ordered Sn$_{0.5}$Si$_{0.5}$C (Pmm2, orthorhombic) by DFT (PBEsol) (remark: doubtful: it includes the strain energy of another functional's geometry) -> formation energy 0.74 eV per atom
VFe$_2$Hf (Fm$\bar{3}$m, cubic) by SevenNet-0 (machine-learned potential) -> formation energy -0.22 eV per atom
ordered MgSn$_{0.5}$Si$_{0.5}$O$_3$ (R3, rhombohedral) by DFT (PBEsol) (remark: doubtful: it includes the strain energy of another functional's geometry) -> formation energy -2.37 eV per atom
ordered Mg$_{0.5}$Zn$_{0.5}$HfO$_3$ (Pmc2$_1$, orthorhombic) by SevenNet-l3i5+D3(BJ) (machine-learned potential) -> formation energy -2.94 eV per atom
ordered TiGe$_{0.25}$Si$_{0.75}$ (R3, rhombohedral) by PET-OMat-S (machine-learned potential) -> formation energy -0.52 eV per atom
MnRhNiPb (F-43m) by DFT (PBEsol) -> formation energy 0.08 eV per atom
InBAs$_2$ (P$\bar{4}$m2, tetragonal) by DFT (PBEsol) -> formation energy 0.20 eV per atom
PbSnTe2 (R-3m) by PET-OMat-S (machine-learned potential) -> formation energy -0.35 eV per atom
Pb3SnO (Pm-3m) by DFT (PBEsol) -> formation energy -0.33 eV per atom
Hf$_2$ZrGeO$_8$ (Amm2, orthorhombic) by DFT (PBE) -> formation energy -2.91 eV per atom
ordered Sn$_{0.25}$Si$_{0.75}$O$_2$ (C2, monoclinic) by DFT-LDA -> formation energy -2.73 eV per atom
tritellurium dichloride (Te$_3$Cl$_2$) (P2$_1$/c, monoclinic) by r2SCAN+D3(BJ) -> formation energy -0.40 eV per atom [lab value: formation enthalpy -154 kJ/mol (298 K, e.m.f. of galvanic cells)]
ZrSiN$_2$ (P4/mmm, tetragonal) by DFT (PBEsol) -> formation energy -0.69 eV per atom
Cs$_4$HfSnCl$_{12}$ (R$\bar{3}$m, rhombohedral) by DFT (PBEsol) -> formation energy -1.86 eV per atom
PbSrTi$_2$O$_6$ (Pmm2, orthorhombic) by DFT (PBEsol) (remark: doubtful: it includes the strain energy of another functional's geometry) -> formation energy -2.82 eV per atom
Hf$_2$TiVO$_8$ (C2/m, monoclinic) by DFT (PBE) (remark: doubtful: it includes the strain energy of another functional's geometry) -> formation energy -3.02 eV per atom